First-principles data

## Y₃Rh₅Ga₂ [P4/mbm]
r²SCAN results
Y 4d electron count per atom (filled states): 1.9
Y 4d-band center vs. EF (occupied states): -2.32 eV
Rh 4d electron count per atom (filled states): 8.4
Rh 4d-band center vs. EF (occupied states): -2.32 eV
Ga 4s electron count per atom (filled states): 1.1
Ga 4s-band center vs. EF (occupied states): -7.40 eV

## Pd₅Sb₂Te₂ [C2/m]
r²SCAN results
Te 5s electron count per atom (filled states): 1.8
Te 5s-band center vs. EF (occupied states): -11.89 eV
Te 5p electron count per atom (filled states): 4.1
Te 5p-band center vs. EF (occupied states): -3.79 eV

## Rb2Ag2SnTe4 [Fmm2]
r2SCAN+rVV10 results
Rb 4p electron count per atom (filled states): 6.0
barycentre of the filled part of the Rb 4p band referenced to the valence band edge Ev: -11.46 eV
Ag 4d electron count per atom (filled states): 9.9
barycentre of the filled part of the Ag 4d band referenced to the valence band edge Ev: -3.93 eV
Sn 5s electron count per atom (filled states): 1.4
barycentre of the filled part of the Sn 5s band referenced to the valence band edge Ev: -7.99 eV

## NbW [P4/nmm]
r²SCAN results
Nb 4d electron count per atom (filled states): 4.3
Nb 4d-band center vs. EF (occupied states): -1.98 eV
W 5d electron count per atom (filled states): 4.9
W 5d-band center vs. EF (occupied states): -2.27 eV

## Tl₃Y₂ScS₆ [C2/m]
r2SCAN+rVV10 results
Tl 6s electron count per atom (filled states): 1.9
barycentre of the filled part of the Tl 6s band referenced to the valence band edge Ev: -4.72 eV
Tl 6p electron count per atom (filled states): 0.9
Y 4d electron count per atom (filled states): 1.8
Sc 3d electron count per atom (filled states): 1.6
S 3p electron count per atom (filled states): 4.7

## Li₄CuPu₃Se₈ [C2/m]
r²SCAN results
Cu 3d electron count per atom (filled states): 9.6
Cu 3d-band center vs. EF (occupied states): -2.48 eV
Pu 6d electron count per atom (filled states): 2.2
Pu 5f electron count per atom (filled states): 5.3
Pu 5f-band center vs. EF (occupied states): -1.21 eV
Se 4p electron count per atom (filled states): 4.7

## La₃Ni₇Ge₄ [C2/m]
r²SCAN results
La 5d electron count per atom (filled states): 2.4
La 5d-band center vs. EF (occupied states): -2.86 eV
La 4f electron count per atom (filled states): 0.2
La 4f-band center vs. EF (occupied states): -1.76 eV
Ni 3d electron count per atom (filled states): 8.9
Ni 3d-band center vs. EF (occupied states): -1.87 eV

## C₁₆H₁₀N₄ [P1̄]
r2SCAN+rVV10 results
C 2p electron count per atom (filled states): 2.7
barycentre of the filled part of the C 2p band referenced to the valence band edge Ev: -5.67 eV
H 1s electron count per atom (filled states): 0.6
barycentre of the filled part of the H 1s band referenced to the valence band edge Ev: -7.07 eV
N 2p electron count per atom (filled states): 3.6
barycentre of the filled part of the N 2p band referenced to the valence band edge Ev: -5.47 eV